## BaTiO3 (space group I4/m)
AM05 results
remark: doubtful
mean electron mass: 2.19 electron masses
measured: BaTiO3 (phase not stated): electron mass = 10 m_e (smallest effective mass, slightly oxygen-deficient)

## Mg2ZnO3 (space group P-6m2)
DFT (r2SCAN) results
mean electron mass: 0.33 electron masses

## Janus SSeSn (space group P3m1), +1.5% biaxial strain parallel to (0001), zero out-of-plane strain
PBE+D3(BJ) results
mean electron mass: 0.33 electron masses

## N2OTi2 (space group Cc)
DFT-PBE results
mean electron mass: 1.36 electron masses